crystal	symmetry	method	effective density of valence states at 300 K [per cm³]	distance to the next valence band of its spin [eV]	distance to the valence top of the other spin [eV]
monoclinic potassium copper fluoride (K$_2$CuF$_8$)	C2/m, no. 12	r2SCAN	2e+21	0.61	0.50